Computed values

Ni diffusion along the Σ5 (001) twist grain boundary in fcc Cu; RPBE (remark: the same calculation in r2SCAN missed its lab check; may depend on the cell's width); activation energy including any defect formation (along [310]) 0.86 eV; activation energy including any defect formation (along [-130]) 0.86 eV; activation energy in the easiest direction minus the bulk's -1.12 eV; activation energy in the easiest direction minus the bulk's, plus the segregation energy -1.11 eV